DFT results

## CaZnBr2 (R-3m)
PBEsol results
remark: doubtful: two programs disagree under PBEsol
atomic volume: 39 Å³/atom

## RbNaO (F-43m)
HSE06 results
atomic volume: 21 Å³/atom